With PBEsol, we obtain for the (110) surface of IrRhCoAl3 (P4mm) (4.2 Å film) (remark: doubtful) a density of states within about 0.2 eV of the Fermi level of 0.976 states/eV per atom.
Calculations on Pt1 Sc6 Se2 (P-62m, hexagonal) with PBEsol yield a density of states within about 0.2 eV of the Fermi level of 1.136 states/eV per atom, a shear modulus (Hill average) of 39.32 GPa, a Young's modulus (Hill average) of 102.7 GPa, an elastic constant C11 of 131.3 GPa, an elastic constant C12 of 80.56 GPa and an elastic constant C13 of 60.65 GPa.
Calculations on the (010) surface of Sr5AgO6 (C2/m) (5.3 Å film) with HSE06 yield a density of states within about 0.2 eV of the Fermi level of 0.250 states/eV per atom.
Calculations on a freestanding sheet of stage-2 LiC12 (layer count 3) with rev-vdW-DF2 yield a density of states within about 0.2 eV of the Fermi level of 0.138 states/eV per atom.
With HSE06, we obtain for the (1 0 0) face of P1 Rh3 Y1 (I4mm, tetragonal) (d_slab = 7.9 Å) a density of states within about 0.2 eV of the Fermi level of 0.340 states/eV per atom.
With PBEsol, we obtain for In1 Mg7 Sn2 (I4/mmm, tetragonal) a density of states within about 0.2 eV of the Fermi level of 0.252 states/eV per atom, a shear modulus (Hill average) of 16.91 GPa, a Young's modulus (Hill average) of 44.75 GPa, an elastic constant C11 of 77.47 GPa, an elastic constant C12 of 17.49 GPa and an elastic constant C13 of 33.06 GPa.
Calculations on the (1 0 0) face of Co1 Sc2 Si2 (P4/mbm, tetragonal) (d_slab = 9.1 Å) with r²SCAN+rVV10 yield a density of states within about 0.2 eV of the Fermi level of 0.713 states/eV per atom.
With HSE12, we obtain for the (10-10) face of Au6 Bi2 Ge1 (P-3m1, trigonal) (d_slab = 10.1 Å) a density of states within about 0.2 eV of the Fermi level of 0.261 states/eV per atom.
With BEEF-vdW, we obtain for the (0 0 1) face of Cr2 S4 Zr1 (C2/m, monoclinic) (d_slab = 5.4 Å) a density of states within about 0.2 eV of the Fermi level of 0.416 states/eV per atom, a spin polarisation near the Fermi level of 10.74 % and a largest spin moment on one atom of 1.788 μB.
Calculations on the (110) surface of TaO (Pm-3m) (9.9 Å film) with r2SCAN yield a density of states within about 0.2 eV of the Fermi level of 0.493 states/eV per atom.
Calculations on the (010) surface of HfPt3Pd4 (Immm) (8.0 Å film) with PBEsol yield a density of states within about 0.2 eV of the Fermi level of 0.939 states/eV per atom.
With HSE06, we obtain for the (1 0 0) face of Ge1 Pd1 Pt1 (I-4m2, tetragonal) (d_slab = 6.0 Å) a density of states within about 0.2 eV of the Fermi level of 0.239 states/eV per atom.
Calculations on the (10-10) surface of ZrTa2 (P63/mmc) (9.6 Å film) with HSE06 yield a density of states within about 0.2 eV of the Fermi level of 0.933 states/eV per atom.
With HSE06, we obtain for As1 Ga1 Hf4 N2 (P-6m2, hexagonal) a density of states within about 0.2 eV of the Fermi level of 0.272 states/eV per atom.
With LDA, we obtain for the (1 0 0) face of Au3 V1 (P4/nmm, tetragonal) (d_slab = 4.7 Å) a density of states within about 0.2 eV of the Fermi level of 0.262 states/eV per atom.
With PBEsol, we obtain for Fe3 Pt1 (I4/mmm, tetragonal) a density of states within about 0.2 eV of the Fermi level of 1.159 states/eV per atom, a spin polarisation near the Fermi level of -39.73 %, a shear modulus (Hill average) of 42.05 GPa, a Young's modulus (Hill average) of 117.0 GPa, an elastic constant C11 of 208.1 GPa and an elastic constant C12 of 192.0 GPa.
Calculations on the (0 1 0) face of Co2 Cu1 Ru3 (Amm2, orthorhombic) (d_slab = 5.2 Å) with PBEsol yield a density of states within about 0.2 eV of the Fermi level of 1.332 states/eV per atom, a spin polarisation near the Fermi level of -3.05 % and a largest spin moment on one atom of 1.639 μB.
Calculations on the (1 0 0) face of In1 Mg2 Sn1 Sr1 (I4mm, tetragonal) (d_slab = 9.3 Å) with BEEF-vdW (remark: doubtful) yield a density of states within about 0.2 eV of the Fermi level of 0.384 states/eV per atom.
Calculations on Co5 Cu1 (P-6m2, hexagonal) with PBEsol yield a density of states within about 0.2 eV of the Fermi level of 0.832 states/eV per atom, a spin polarisation near the Fermi level of -59.25 %, a shear modulus (Hill average) of 99.61 GPa, a Young's modulus (Hill average) of 260.8 GPa, an elastic constant C11 of 380.4 GPa and an elastic constant C12 of 195.2 GPa.
Calculations on the (100) surface of Pd6CuZn2 (Fmmm) (8.0 Å film) with HSEsol (remark: doubtful) yield a density of states within about 0.2 eV of the Fermi level of 0.296 states/eV per atom.
Calculations on a sheet of VPtS4 (C2/m) (1 layer) with LDA yield a density of states within about 0.2 eV of the Fermi level of 0.447 states/eV per atom, a spin polarisation near the Fermi level of 7.28 % and a largest spin moment on one atom of 0.715 μB.
Calculations on Mo1 Ni1 Ru1 (P21/m, monoclinic) with BEEF-vdW yield a density of states within about 0.2 eV of the Fermi level of 0.782 states/eV per atom.
Calculations on the (0 1 0) face of Ca2 N2 S1 (C2/c, monoclinic) (d_slab = 5.8 Å) with PBEsol yield a density of states within about 0.2 eV of the Fermi level of 0.523 states/eV per atom.
With rev-vdW-DF2, we obtain for a sheet of MoVSe4 (Pm) (1 layer) a density of states within about 0.2 eV of the Fermi level of 0.664 states/eV per atom.